Calculated properties

Within r²SCAN, CaGe7N10 (Pc) is found to have a mean atomic volume of 14.0 Å³ per atom.

Within r²SCAN, N4P2Sn (Cmm2) is found to have a ratio of bulk modulus to shear modulus of 1.13, a longitudinal wave velocity of 6.50 km s⁻¹, a transverse wave speed cT of 4.14 km s⁻¹, a Debye sound velocity vD of 4.55 km s⁻¹, a Debye temperature of 567 K and a minimum lattice contribution to the thermal conductivity of 1.4 W/mK.

Within r2SCAN+SOC, C8H12O4 (P-1) is found to have an energy separation of the spin-split valence bands of 0.00 meV, a VB spin-splitting coefficient α of 0.00 eV Å, a SOC-induced conduction-band spin splitting of 0.00 meV and a k-linear conduction-band spin-splitting coefficient of 0.00 eV Å.

TiNb2Ge2 (P4/mbm) was studied in r²SCAN, where its titanium 3d density of states at the Fermi energy per eV per titanium atom equals 0.54, its niobium 4d density of states at the Fermi energy per eV per niobium atom equals 0.34, its germanium 4s density of states at the Fermi energy per eV per germanium atom equals 0.003 and its germanium 4p density of states at the Fermi energy per eV per germanium atom equals 0.043.

Within r²SCAN, AsHfMn (P21/m) is found to have a hafnium 5d density of states at the Fermi energy per eV per hafnium atom of 0.56, a manganese 3d density of states at the Fermi energy per eV per manganese atom of 0.62, an arsenic 4s density of states at the Fermi energy per eV per arsenic atom of 0.010 and an arsenic 4p density of states at the Fermi energy per eV per arsenic atom of 0.069.

As2Cs2Rb (C2/c) was studied in HSE, where its magnitude of the largest As magnetic moment within atomic spheres equals 0.15 Bohr magnetons.

Cl6CuInPb (P-31c) was studied in r2SCAN+rVV10, where its minimum copper–chlorine bond distance d_min equals 2.50 Å, its minimum indium–chlorine bond distance d_min equals 2.53 Å and its minimum lead–chlorine bond distance d_min equals 2.90 Å.

Ni8PSi2 (Immm) was studied in r²SCAN, where its bare conduction-electron plasma energy Ep equals 3.50 eV, its smallest principal value of unscreened ħω_p equals 2.95 eV, its energy of the lowest-lying plasmon equals 20.33 eV, its plasmonic FOM (−Re ε/Im ε) at 633 nm equals 0.34, its opaque-surface solar absorptance α_sol equals 39 % and its luminous transmittance of a 10 nm thick film equals 28 %.

Fe4GaTi (F-43m) was studied in r²SCAN, where its shortest Fe–Fe distance equals 2.37 Å, its minimum iron–gallium bond distance d_min equals 2.79 Å and its minimum titanium–iron bond distance d_min equals 2.80 Å.

Within r²SCAN, AlHf3Sb2Zr3 (P-62m) is found to have a reflectivity at 450 nm of 42 %, a reflectivity at 550 nm of 55 %, a reflectivity at 633 nm of 57 % and a reflectivity at 650 nm of 58 %.

Within r²SCAN, Ni2P2Sr (P4/nmm) is found to have a Ni 3d PDOS per atom integrated over occupied states of 8.9, a normalized first moment of the occupied Ni 3d projected density of states about EF of -2.22 eV, a P 3p PDOS per atom integrated over occupied states of 4.0 and a normalized first moment of the occupied P 3p projected density of states about EF of -4.03 eV.

Within r²SCAN, CrMn2Zn (P4/mmm) is found to have a magnetization M of 1.07 μB/atom.

Within r²SCAN, Au2Sr3 (P4/mbm) (remark: metallic, and in good metals electrons carry most of the heat) is found to have a ratio of bulk modulus to shear modulus of 2.54, a longitudinal wave velocity of 2.79 km s⁻¹, a transverse wave speed cT of 1.42 km s⁻¹, a Debye sound velocity vD of 1.59 km s⁻¹, a Debye temperature of 148 K and a minimum lattice contribution to the thermal conductivity of 0.31 W/mK.

Within r2SCAN+rVV10 shifted to the HSE06 gap, AsBr5K2 (I4mm) is found to have an absorption threshold for vertical transitions at α = 1 μm⁻¹ of 3.60 eV, a calculated absorption edge offset above Eg of 0.26 eV, an absorption threshold for vertical transitions at α = 10 μm⁻¹ of 3.65 eV, a coefficient of direct absorption for 589 nm light of 0.00 per μm and an ideal solar cell efficiency for a 0.5 μm thick absorber with direct absorption only of 0.8 %.

Within r²SCAN, CMn3NZn (P-3m1) is found to have a N 2p PDOS per atom integrated over occupied states of 4.4 and a normalized first moment of the occupied N 2p projected density of states about EF of -5.59 eV.

C10H19Br2N3 (P21) was studied in r2SCAN+rVV10, where its C 2p PDOS per atom integrated over occupied states equals 2.9, its centroid of the occupied C 2p PDOS (E_VBM = 0) equals -4.94 eV, its H 1s PDOS per atom integrated over occupied states equals 0.6, its centroid of the occupied H 1s PDOS (E_VBM = 0) equals -5.59 eV, its N 2p PDOS per atom integrated over occupied states equals 3.7 and its centroid of the occupied N 2p PDOS (E_VBM = 0) equals -6.61 eV.